- trigonal CaCu2As2 (P-3m1, #164): TASK near-Fermi-level density of states (DOS, window half-width ≈ 0.2 eV) 0.571 states/eV per atom
- monoclinic ZrPd6Au2 (C2/m, #12): r²SCAN ΔEf -0.44 eV/atom
- hexagonal Zr2Sn (P6_3/mmc, #194), hafnium at the zirconium position (11-fold site), 1/24 substitution: GGA-PBEsol substitution energy 0.27 eV
- orthorhombic AgBiSF2 (Cmcm, #63), (100) surface, slab thickness = 3.8 Å: HISS+SOC computed VBM–CBM gap 4.20 eV